Simulation summary

ordered Sb$_{2}$Se$_{0.5}$Te$_{2.5}$ in #8 by PET-OMat-S (machine-learned potential) -> volume 34 Å³ per atom